[r2SCAN] amorphous Ga₂O₃, Ga atom (bonded to 5 O at 1.88 to 2.01 Å) (the 2nd highest in coupling of 3 such), no defects, quench #3 (remark: such values missed their lab check; a learned potential made the glass): NQCC C_Q for Ga-71 = 15.9 MHz, ηQ = 0.16